Simulation summary

| compound | symmetry | case | functional | remark | substitution energy [eV] |
|---|---|---|---|---|---|
| Fe2Co | P-6m2 | palladium-on-cobalt substitution, 1 in every 18 substituted | r2SCAN | doubtful: the cells may be in different spin or electronic states, so their differences needn't come from the stated change | -25.40 |
| Rh4SiP | R-3m | Sb substituting for P, 1 in 4 | HSE06 | - | 2.07 |
| MoCoGa | F-43m | tungsten-on-molybdenum substitution, 1 in every 8 substituted | PET-OMat-S (machine-learned potential) | - | 0.24 |
| cation-ordered rock salt Li3NbO4 | - | molybdenum-on-niobium substitution, 1 in every 4 substituted | PBEsol | - | 3.37 |